Simulation summary

r²SCAN ΔSCF on r²SCAN+rVV10 geometries predicts that a surface Zr atom (bonded to 6 O, and to Cl of the adsorbate; 1.6 Å below the adsorbate-free surface's top heavy atom; one of 2 alike) beside reacted Si(nPr)Cl3 (split into C3H7Cl2Si (on O and Zr) and Cl (on Zr)) on hydroxylated monoclinic ZrO2(-111), with 4.5 bridging OH per nm² (coverage 0.75 per nm²) (remark: its lab check passed, but had no case like this; other products may be lower; less sure for a transition metal in a compound) has a Zr 3d5/2 CLS relative to the substrate component of 0.09 eV, a Zr 3d5/2 initial-state shift vs. the substrate line of 0.05 eV and a Zr 3d5/2 XPS shift due to final-state effects, measured from the substrate's own peak of 0.04 eV.